First-principles data

Q: What does DFT-PBEsol give for ZrO2:In (Pca2₁, 12.5% cation-site substitution, 3.12% of O sites vacant for charge balance) (cell relaxed to zero stress, single Zr28In4O62 SQS, lowest-energy polarization inversion path found with no imposed uniformity, 32 f.u.) (remark: not checked against measurements)?
A: The switching barrier is 28.4 meV per formula unit.

Task: estimate the scalar-relativistic ωB97M-V result for a free pair of neutral beryllium and titanium atoms (lowest-energy electronic solution found, vs. two non-interacting atoms) (remark: not checked against measurements).
Answer: interaction energy (0.7 Å apart) 89.62 eV, interaction energy (0.8 Å apart) 53.91 eV, interaction energy (0.9 Å apart) 32.27 eV, interaction energy (1 Å apart) 19.62 eV, interaction energy (1.1 Å apart) 12.39 eV and interaction energy (1.2 Å apart) 8.283 eV

Task: estimate the LAK on r2SCAN geometries result for an O atom (of a hydroxyl; neighbours Ga at 1.87 Å (which has 4 O), In at 2.17 Å (6 O); H at 1.016 Å; 1.02 Å from the defect) at interstitial H (charge +1; as a hydroxyl; nearest metals Ga at 2.3 Å, In at 2.5 Å, Ga at 2.7 Å, Ga at 2.8 Å and In at 3.1 Å) in a-In-Ga-O (cation ratio In:Ga = 1:2) (remark: such values missed their lab check; a learned potential made the glass).
Answer: quadrupole coupling C_Q of ¹⁷O 4.17 MHz and field-gradient asymmetry η 0.86

Q: What does ωB97M-V/C-PCM//B3LYP-D4 give for F⁻-induced Ge–Si bond scission in the SiGe model cluster Ge(SiH3)2F-SiH3 in water (3 additional explicit water molecules, 1 M etchant, direct pathway without adduct formation) (remark: this method missed its lab check; the change with temperature is unreliable; ωB97M-V's barriers for Ge and SiGe are far above those from measured etch rates)?
A: The log10 of the Eyring rate per bond in s⁻¹ (80 °C, 1 mol/L of etchant) is -9.2.

Q: What does DFT-HSE06 give for N occupying the oxygen site in a-InGaZnO4 (oxygen site, original nearest neighbors: Ga 1.92 Å, Zn 1.94 Å, Zn 1.99 Å, Zn 2.06 Å) (remark: a learned potential made the glass; not checked against measurements, and a related check on crystals missed; one site in one model)?
A: The transition level above valence band (+1/-1) is 1.27 eV.

Q: What does HSE06-D3(BJ)//r2SCAN+rVV10 give for tetrakis(dimethylamido)hafnium adsorbed on a full inhibitor layer of 3-hexyne (bound by hexyne + H* → C6H11*; 2.7 per nm²), less one molecule per cell, on amorphous TiO2 surface with an OH density of 4.1 nm⁻² (A = 1.46 nm² per cell) (remark: not checked against measurements; it binds more strongly between the inhibitors; one patch of a glass that a learned potential made)?
A: The molecular adsorption energy (negative if bound) is -0.93 eV.

Q: What does r2SCAN+rVV10 give for the reaction Hf* + 4 F* + 3 H2(g) → Hf vacancy + HfH3F(g) + 3 HF(g) at a top Hf atom (originally bonded to 6 F) on HfF4(100) (surface area of 1.52 nm² per cell) (remark: this method missed its lab check on which materials etch)?
A: The overall reaction energy per atom removed is 10.64 eV.

Q: What does RPBE on rescaled r2SCAN geometries give for an extra Cl atom in amorphous Ti37Al27C36 (in one cell, at the most stable site, with nearby atoms Ti 2.41, Al 2.43, Ti 2.56, Ti 2.67, Ti 3.06 Å away, without zero-point energy) (remark: not checked against measurements; a learned potential made the glass)?
A: The solution energy at the most stable site (per atom, from Cl2 gas) is -0.50 eV.